{"formula": "slab model of the tetragonal ZrO₂ (110) surface (P42/nmc, free-standing, 8 cation layers)", "case": "indexed on a 3.6 × 3.6 × 5.2 Å cell, in-plane lattice relaxed, with areas as cut, bare", "xc": "r²SCAN+rVV10", "remark": "not checked against measurements", "mean cation q_Bader (cation layer 1 from the surface, two-face average) [e]": 2.60, "mean cation q_Bader (cation layer 2 from the surface, two-face average) [e]": 2.68, "mean cation q_Bader (cation layer 3 from the surface, two-face average) [e]": 2.69, "mean cation q_Bader (cation layer 4 from the surface, two-face average) [e]": 2.69}
{"formula": "slab model of the orthorhombic Pca21 HfO₂ (110) surface (free-standing, 8 cation layers)", "case": "polar axis c, with 3 HCl taken up on each face per 36 Å² cell", "xc": "r²SCAN+rVV10", "remark": "not checked against measurements; some molecules are loosely bound and turn easily; sensitive to the arrangement of H", "mean QTAIM charge of the cations in cation plane 1 from the surface with the higher vacuum level [e]": 2.62, "mean QTAIM charge of the cations in cation plane 2 from the surface with the higher vacuum level [e]": 2.64, "mean QTAIM charge of the cations in cation plane 3 from the surface with the higher vacuum level [e]": 2.66, "mean QTAIM charge of the cations in cation plane 4 from the surface with the higher vacuum level [e]": 2.66, "mean QTAIM charge of the cations in cation plane 5 from the surface with the higher vacuum level [e]": 2.66, "mean QTAIM charge of the cations in cation plane 6 from the surface with the higher vacuum level [e]": 2.66}
{"formula": "a free-standing (-101) film of 8 cation layers cut from monoclinic (P21/c) Hf0.5Zr0.5O2", "case": "Hf and Zr in alternate planes, with 5 H2O taken up on each face per 35 Å² cell", "xc": "r²SCAN+rVV10", "remark": "not checked against measurements", "mean cation q_Bader (cation layer 1 from the surface, two-face average) [e]": 2.68, "mean cation q_Bader (cation layer 2 from the surface, two-face average) [e]": 2.66, "mean cation q_Bader (cation layer 3 from the surface, two-face average) [e]": 2.66, "mean cation q_Bader (cation layer 4 from the surface, two-face average) [e]": 2.66}
{"formula": "free-standing brookite TiO₂ nanosheet with (001) faces and 6 cation layers", "case": "indexed on a 9.2 × 5.4 × 5.1 Å cell, in-plane lattice relaxed, with areas as cut, bare", "xc": "r²SCAN+rVV10", "remark": "not checked against measurements", "mean cation q_Bader (cation layer 1 from the surface, two-face average) [e]": 2.24, "mean cation q_Bader (cation layer 2 from the surface, two-face average) [e]": 2.33, "mean cation q_Bader (cation layer 3 from the surface, two-face average) [e]": 2.35}